orthorhombic Mn3CoP2 [No. 26] was studied in r2SCAN, where its DOS(EF) equals 0.096 per eV per atom.